HSE predicts that the Ga_i-B_Ga complex in alpha-gallium nitride (charge 0, spin 1/2, about Cs symmetry, nucleus: N with 4 Ga at 1.94 to 1.95 Å, 3.74 Å from the atom with the most spin, mean of 2 alike) has a ¹⁴N principal hyperfine coupling constant (smallest in magnitude) of 8.17 MHz, a ¹⁴N principal hyperfine coupling constant (middle by magnitude) of 8.19 MHz, a principal ¹⁴N hyperfine coupling constant of largest magnitude of 12.2 MHz and a core-polarization correction to the ¹⁴N Fermi-contact hyperfine coupling of -1.13 MHz. RPBE predicts that adsorbed Bi cluster of size n = 5 on Ag(111) (unreacted with the surface) (remark: the same calculation in r2SCAN+rVV10 missed its lab check) has an E(heaped or upright) − E(flat-lying) of 0.60 eV. GGA-PBEsol predicts that the (2-1-10) surface of Co (space group P63/mmc) (unreconstructed, terrace ending in a close pair of planes, vicinal to (10-10), lowest-energy edge termination in PBEsol, whose least coordinated atom is Co with 7 neighbours) (remark: not checked against measurements) has an E_surf of 2.9 J m-2. Experimentally, Co (Fm-3m) has a mean surface energy of 1.95 J/m² (solid-vapour, near melting point). TASK on r2SCAN geometries predicts that GaAlAs2 (P-4m2) with a substitutional Be concentration of 6.8×10²⁰/cm³ (6.25% of Ga lattice sites) (ordered alloy, periodic dopants in charge state q = 0, undoped lattice parameters from r2SCAN, w/o SOC) (remark: not checked against measurements) has an energy shift of the top of the valence band on doping, with the cores of the host atoms lined up of 0.065 eV, a retained spectral weight at the valence band maximum (VBM) of 99 %, a Be-projected weight of the valence-band edge of 0.6 %, a ΔE_CBM (doped minus undoped, host cores aligned) of 0.079 eV, a Bloch spectral weight of the CB edge of 93 % and a percentage contribution of beryllium to the conduction band minimum (CBM) of 0.3 %. HSE06-D3//r2SCAN+rVV10 gives MeOH adsorbed on bare β-Si3N4(10-10) (0.76 intact molecules per nm²) (remark: not checked against measurements) an adsorption energy, defined as E(adsorbate/surface) − E(surface) − E(free adsorbate) of -1.89 eV. rev-vdW-DF2 predicts that the reaction Ti(C6H6)2* → Ti(C6H6)* + C6H6* on Si/Ti-terminated C54-TiSi2(131) (axes a < b < c) (remark: this method missed its lab check; the saddle is mainly another motion than the bond's breaking) has an Ea from the adsorbed reactant of 0.56 eV and a transition-state energy referenced to the vapour-phase reactant of -0.86 eV. RPBE//r2SCAN+rVV10 gives the reaction H(g) → H(surface) on rutile SnO2(110), initially bare, after 6.2 H per nm² were adsorbed (1.29 nm² supercell) (remark: not checked against measurements; a rebuilt layer, which a real surface needn't reach; electrons probably enter the slab's conduction band, so it's sensitive to the cell and method; sensitive to the slab's thickness) a mean ΔE_rxn from zero up to this coverage of -3.03 eV. ωB97M-V/SMD//B3LYP-D4 gives the aqueous oxidation of the Si-Ge bond of Si(GeH3)(OH)2-GeH3 (a cluster model of SiGe) by H2O2 (4 further explicit waters, etchant at 1 mol/L, multistep oxidation) (remark: this method missed its lab check) a reactant complex (RC) electronic energy relative to infinitely separated reactants of -46.3 kJ/mol, an electronic energy ΔE of transition state 1 (hydrogen transfer and Si–O bond formation) referenced to the free reactants of 7.2 kJ/mol, an E_elec rel. to isolated reactants (INT, adduct) of 0.1 kJ/mol, an electronic energy of the second transition state relative to the separated reactants (Ge-O forms, Si-Ge breaks, O-O breaks and 2 H transfers) of 24.5 kJ/mol and an electronic energy of the post-reactive complex measured from the reactants at infinite separation of -522.9 kJ/mol.